compound & space group & functional & mixing enthalpy with respect to P2/c ZrCl$_{4}$ and P2/c ZrBr$_{4}$ [meV atom⁻¹] \\
\hline
ordered ZrBr$_{1.5}$Cl$_{2.5}$ & No. 1 & PBE+D3(BJ) & 2.795 \\